DFT results

crystal, space group, system, theory, quadrupole coupling eQVzz/h of ⁷⁵As [MHz], net spin on the atom (in its Voronoi cell) [electrons]
zinc-blende GaAs, F-43m, "As on Ga's site next to Be on Ga's site, charge 0, spin 1/2, about Cs symmetry, nucleus: As with 3 Ga at 2.48 to 2.49 Å and 1 As at 2.52 Å, 4.13 Å from the atom with the most spin, mean of 2 alike", r2SCAN on HSE06 geometries, 126, 0.135